Computed values

[r2SCAN+rVV10] Si(100)(2×1)-H (one H atop each dimer atom) with 1.7 F per nm² substituted for H, 1.18 nm² slab cell (remark: this method missed its lab check on level shifts): vacuum-level shift ΔE_vac from the unmodified surface, with the slab-interior potential as reference = 0.39 eV
[r2SCAN+rVV10//rev-vdW-DF2] rhombohedral I8Nb3 (R-3m) (remark: not checked against measurements; open d shells are described poorly without a U): ΔGf(200 °C) from Nb(s) and I2(g, 1 bar), harmonic approximation = -0.628 eV atom⁻¹, ΔGf(300 °C) from Nb(s) and I2(g, 1 bar), harmonic approximation = -0.565 eV atom⁻¹, ΔGf(400 °C) from Nb(s) and I2(g, 1 bar), harmonic approximation = -0.503 eV atom⁻¹